DFT results

monoclinic MgIn3Sn (space group P21/c) was studied in r2SCAN meta-GGA, where its calculated VBM–CBM gap equals 0.0 eV. Within HSE06 hybrid DFT, orthorhombic K3BiP2S8 (space group P212121) is found to have a calculated VBM–CBM gap of 2.9 eV. Within HSE06 hybrid DFT, monoclinic FrSeO2F (space group P21/m) is found to have a calculated VBM–CBM gap of 5.1 eV. monoclinic MnHf5N6 (space group C2/m) was studied in HSE06 hybrid DFT, where its calculated VBM–CBM gap equals 0.0 eV. KBiTeO6 (space group P312) was studied in HSE06 hybrid DFT, where its calculated VBM–CBM gap equals 3.1 eV. orthorhombic LiMnOTe (space group Pmma) was studied in HSE06 hybrid DFT, where its calculated VBM–CBM gap equals 0.0 eV. Within HSE06 hybrid DFT, trigonal CsNiGaF6 (space group P312) is found to have a calculated VBM–CBM gap of 6.5 eV. orthorhombic Au8In2Ge (space group Immm) was studied in HSE06 hybrid DFT, where its calculated VBM–CBM gap equals 0.0 eV. Within HSE06 hybrid DFT, orthorhombic SrTaO3 (space group Pnma) is found to have a calculated VBM–CBM gap of 0.0 eV. Experiment gives MoRh (phase not stated) a band gap of 0 eV (a metal, no gap). Within r2SCAN meta-GGA, MoRh (space group P4/mmm) is found to have a calculated VBM–CBM gap of 0.0 eV. Within r2SCAN meta-GGA, tetragonal ScZr2AlN (space group P4/mmm) is found to have a calculated VBM–CBM gap of 0.0 eV. TbZnB5O10 (space group P21/c) was studied in HSE06 hybrid DFT (remark: 4f levels left out), where its calculated VBM–CBM gap equals 7.3 eV.